First-principles data

DSH predicts that LuInOSe2 (P4/nmm) has a calculated lowest direct bandgap of 1.639 eV.

PBEsol gives YPdZn2Al (Imm2) (remark: without LO-TO splitting) a maximum zone-center phonon frequency (no LO-TO splitting) of 275 cm⁻¹.

r2SCAN0 gives AgCuAl2O4 (P-6m2) (-1% biaxial strain in the (0001) plane) a calculated lowest direct bandgap of 4.356 eV.

MACE-MPA-0 (machine-learned potential) predicts that ordered Hg0.25Zn0.75S0.5Te0.5 (P3m1) has a volume per atom of 26.4 A^3/atom.

Experimentally, unstrained Nb2O5 (B, C2/c) has a refractive index of 2.64 (at 632.8 nm). r²SCAN predicts that niobia (C2/m) (-0.8% uniaxial strain along [100]) has a lowest ω_opt(Γ) (< 0 if imaginary) of 86.48 cm⁻¹, a direction-averaged optical dielectric constant of 3.994 and a long-wavelength index of refraction (isotropic average) of 1.998.

HSE03 predicts that LaPtAs (I41md) (-1.5% biaxial strain in the (110) plane) has a near-Fermi-level density of states (DOS, window half-width ≈ 0.2 eV) of 0.368 states/eV per atom, an energy difference ΔE with respect to the unstrained lattice of 6.293 meV atom⁻¹ and an average in-plane stress (tensile positive) of -3.048 GPa.

revM06 predicts that Cs2N3I (P4/mbm) (on the lattice of Rb2N3I) has a calculated Eg of 6.72 eV.

r²SCAN predicts that CdPtSn2O6 (Cmmm) (+1.5% uniaxial strain along [001]) has a near-Fermi-level density of states (DOS, window half-width ≈ 0.2 eV) of 0.062 states/eV per atom, an energy difference ΔE with respect to the unstrained lattice of 2.072 meV atom⁻¹ and a σ_uniaxial (tensile > 0) of 3.509 GPa.

PBEsol gives NaRb2TlF6 (R-3) (-0.75% biaxial strain in the (0001) plane) (remark: without LO-TO splitting) a maximum zone-center phonon frequency (no LO-TO splitting) of 467 cm⁻¹.

LDA (VWN) predicts that caesium hexachloroniobate(V) (R-3) has a calculated lowest direct bandgap of 2.350 eV.

PET-OMat-S (machine-learned potential) gives PdNi2Al (P4/mmm) (-1.5% uniaxial strain along [001], other dimensions held) a lowest ω_opt(Γ) (< 0 if imaginary) of 150.4 cm⁻¹.

PBEsol predicts that SrBeSi2As4 (I-4) (remark: doubtful: it relaxed to a cell whose proportions differ from the given one's by over 8%) has an enthalpy of formation of -0.15 eV atom⁻¹.